Computed values

We ran r2SCAN meta-GGA on orthorhombic Zr2Cu2AgNaS6 (Amm2) (superlattice, 1/1 stacking) (remark: doubtful) and found that its directional harmonic mean hole mass ⟨1/mh*⟩⁻¹ is 0.628 m_e.
We ran r2SCAN meta-GGA on Sr2MnZnO2SeS (P3m1) (1 + 1 superlattice) and found that its directional harmonic mean hole mass ⟨1/mh*⟩⁻¹ is 0.840 m_e, its largest single-site spin moment (m_max) is 4.365 μ_B and its 50th-percentile optical transition energy is 6.845 eV.
When tetragonal Cu2RbKC4 (P4/mmm) (superlattice, 2/2 stacking) is calculated with GGA-PBEsol, the directional harmonic mean hole mass ⟨1/mh*⟩⁻¹ is 0.995 m_e.
We ran WC on monoclinic HfRbCsF4Br2 (Cm) (superlattice, 1/1 stacking) (remark: doubtful) and found that its directional harmonic mean hole mass ⟨1/mh*⟩⁻¹ is 3.965 m_e.
When monoclinic GaAlAgS3Br (Cm) (superlattice, 1/1 stacking) is calculated with HSE06 hybrid DFT (remark: doubtful), the directional harmonic mean hole mass ⟨1/mh*⟩⁻¹ is 1.149 m_e.
When tetragonal B2AsP (P-4m2) (superlattice, 2/2 stacking) is calculated with mBJ, the directional harmonic mean hole mass ⟨1/mh*⟩⁻¹ is 0.294 m_e and the 50th-percentile optical transition energy is 6.486 eV.
We ran GGA-PBEsol on tetragonal Cd2K2TlRbO4 (P4mm) (superlattice, 1/1 stacking) and found that its directional harmonic mean hole mass ⟨1/mh*⟩⁻¹ is 0.513 m_e.
When tetragonal Ga2In2P2AsSb (P-4) (superlattice, 2/2 stacking) is calculated with GGA-PBEsol (remark: doubtful: the gap is so narrow that the bands may be inverted), the directional harmonic mean hole mass ⟨1/mh*⟩⁻¹ is 0.061 m_e.
We ran HSE06 hybrid DFT on fergusonite lutetium niobate (C2/c) and found that its directional harmonic mean hole mass ⟨1/mh*⟩⁻¹ is 1.687 m_e.
We ran GLLB-SC on rhombohedral Zn5CdSe6 (R3) and found that its directional harmonic mean hole mass ⟨1/mh*⟩⁻¹ is 0.327 m_e.
We ran DFT-LDA on cubic CaNaSb (F-43m) and found that its directional harmonic mean hole mass ⟨1/mh*⟩⁻¹ is 1.880 m_e.
We ran r2SCAN meta-GGA on monoclinic Ag2Tl2SeS (P2_1/m) (superlattice, 2/2 stacking) and found that its directional harmonic mean hole mass ⟨1/mh*⟩⁻¹ is 0.646 m_e and its 50th-percentile optical transition energy is 3.303 eV.